Calculated properties

DFT-PBEsol gives Al3 B2 N6 Sc1 [P1] a density of 3.498 g/cm³, a mean distance to the nearest neighbour of 1.708 Å, a lattice constant a of 4.604 Å, a lattice constant b of 5.221 Å, a lattice constant c of 5.247 Å and a mean distance from the Sc site to its 4 nearest neighbours of 2.119 Å.
DFT-PBE gives titanium tantalum nitride (TiTaN2) [P4/mmm] a density of 10.43 g/cm³, a mean distance to the nearest neighbour of 2.162 Å, a lattice constant a of 3.075 Å, a lattice constant c of 4.324 Å and a shortest distance from Ti to another atom of 2.162 Å.